ωB97X-D3(BJ) predicts that gaseous Hf(OEt)4⁺ (doublet, cation of: tetraethoxohafnium) has a shortest center-to-ligand Hf-O distance of 1.887 Å, a longest centre–ligand distance r$_{max}$(Hf–O) of 2.208 Å, a minimum O-Hf-O angle of 104 ° and a largest ∠O–Hf–O of 113 °.